According to r²SCAN, tetragonal Hf₂SnSiO₈ (I4̄m2, no. 119) has a formation energy of -3.04 eV/atom.

According to r²SCAN, Cu3Ag3Sn2 (R3m) (remark: doubtful: it includes the strain energy of another functional's geometry) has a formation energy of 0.15 eV/atom.

At the PET-MAD-S 1.6+D3(BJ) (machine-learned potential) level, monoclinic BiSbTe₃ (Cm, no. 8) shows a formation energy of -0.22 eV/atom.

At the PBE level, beta-Sn-type InSb shows a formation energy of 0.00 eV/atom. As measured, InSb (F-43m) has a formation enthalpy of -30.5 kJ/mol, or -0.158 eV/atom (298.15 K).

At the PBE level, rhombohedral Y₂Sc₂InN₅ (R3m, no. 160) (remark: doubtful: it includes the strain energy of another functional's geometry) shows a formation energy of -1.35 eV/atom.

At the PET-OMat-S (machine-learned potential) level, rhombohedral AgBS₂ (R3m, no. 160) shows a formation energy of 0.03 eV/atom.

At the PBEsol level, hexagonal K₃Cl₂Br (P6̄m2, no. 187) (ordered P6̄m2 structure with 25% unlike-atom pairs) (remark: doubtful: it includes the strain energy of another functional's geometry) shows a formation energy of -1.90 eV/atom.

At the TPSS level, Hg3SSeTe (Imm2) (remark: doubtful: it includes the strain energy of another functional's geometry) shows a formation energy of -0.12 eV/atom.

According to WC, rhombohedral Ga₃AlO₆ (R3, no. 146) (remark: doubtful: it includes the strain energy of another functional's geometry) has a formation energy of -2.19 eV/atom.

At the PBEsol level, rhombohedral CrGeSeTe (R3m, no. 160) shows a formation energy of -0.07 eV/atom.

At the PBEsol level, tetragonal PbSc₂SnO₆ (P4/mmm, no. 123) shows a formation energy of -1.97 eV/atom.

According to MACE-MPA-0 (machine-learned potential), orthorhombic NbTi₃O₈ (Pmm2, no. 25) has a formation energy of -3.05 eV/atom.

At the PBE level, tetragonal CaCdSn₂ (P4/mmm, no. 123) shows a formation energy of -0.36 eV/atom.

According to PBE, orthorhombic HfZrTa₂O₈ (Pmmm, no. 47) has a formation energy of -2.93 eV/atom.

At the PBEsol level, NiNbO4 (P2/c) shows a formation energy of -1.85 eV/atom.

At the SevenNet-l3i5 (machine-learned potential) level, orthorhombic MgCuZn (Imma, no. 74) shows a formation energy of -0.20 eV/atom.

At the LDA level, monoclinic Cu₂InAlO₄ (P2/m, no. 10) (remark: doubtful: it includes the strain energy of another functional's geometry) shows a formation energy of -1.77 eV/atom.

At the PBEsol level, Mo4N3 (I4/mmm) shows a formation energy of -0.38 eV/atom.

According to PBEsol, tetragonal CaAgNiP₂ (I4̄m2, no. 119) has a formation energy of -0.59 eV/atom.

At the MACE-MPA-0 (machine-learned potential) level, monoclinic MgHgTe₁₀ (C2/m, no. 12) shows a formation energy of -0.08 eV/atom.

According to PBEsol, rhombohedral SrTiO₃ (R3m, no. 160) has a formation energy of -3.24 eV/atom. Experiment gives SrTiO3 (cubic, Pm-3m) a formation enthalpy of -1684 kJ/mol, or -3.491 eV/atom.

According to MS2, tetragonal Ba₂FeTaO₆ (P4/mmm, no. 123) (remark: not the ground state; doubtful: it includes the strain energy of another functional's geometry) has a formation energy of -2.75 eV/atom.

At the optB88-vdW level, monoclinic SnGe₄Pb (C2, no. 5) shows a formation energy of 0.20 eV/atom.

At the PBE level, monoclinic Nd₂Fe₃Si₂ (P2₁/c, no. 14) shows a formation energy of -0.34 eV/atom.

At the r²SCAN level, tetragonal SrSnZr₂O₆ (P4/mmm, no. 123) shows a formation energy of -3.01 eV/atom.

At the LAK level, NbRu2Al (Fm-3m) shows a formation energy of -0.82 eV/atom.

According to SCAN, rhombohedral GeSn₃C₄ (R3m, no. 160) (remark: doubtful: it includes the strain energy of another functional's geometry) has a formation energy of 1.06 eV/atom.

At the LDA level, tetragonal NiRu (P4/mmm, no. 123) shows a formation energy of 0.16 eV/atom.

At the PBE level, orthorhombic Ag₂Ga₂SeTe₃ (Fmm2, no. 42) (remark: doubtful: it includes the strain energy of another functional's geometry) shows a formation energy of -0.10 eV/atom.

At the vdW-DF2 level, WSeTe (P-6m2) shows a formation energy of -0.08 eV/atom.

According to MACE-MPA-0 (machine-learned potential), monoclinic HfTi₅C₂N₂ (C2, no. 5) has a formation energy of -1.12 eV/atom.

According to SCAN, monoclinic TaNbMo₂ (P2/m, no. 10) (remark: doubtful: it includes the strain energy of another functional's geometry) has a formation energy of -0.10 eV/atom.